Mo adatom on free-standing graphene with a tetravacancy (one C and its three nearest neighbours removed), where the adatom comes to rest
functional: r2SCAN+rVV10
remark: the spin state depends on the k-mesh
Hirshfeld magnetic moment of Mo: 2.25 Bohr magnetons
total magnetisation: 2 Bohr magnetons

one Mo atom on free-standing monolayer 1H-MoS2 with a 21.8° tilt boundary of pentagons and heptagons, with Mo-Mo bonds, at the highest point of the minimum-energy path through the sheet
functional: r2SCAN+rVV10
remark: the spin state depends on the k-mesh
Hirshfeld magnetic moment of Mo: 0.01 Bohr magnetons
total magnetisation: 2 Bohr magnetons

Mo single atom + V_S(top) + V_S(bottom), nearest pair, in free-standing 1T-ZrS2 monolayer, at the highest point of the minimum-energy path through the sheet
functional: r2SCAN+rVV10
remark: the spin state depends on the k-mesh
Hirshfeld magnetic moment of Mo: 1.52 Bohr magnetons
total magnetisation: 0 Bohr magnetons

one Mo atom on free-standing pristine monolayer 1H-TaS2, at its deepest site
functional: rev-vdW-DF2
Hirshfeld magnetic moment of Mo: 0.00 Bohr magnetons
total magnetisation: 0 Bohr magnetons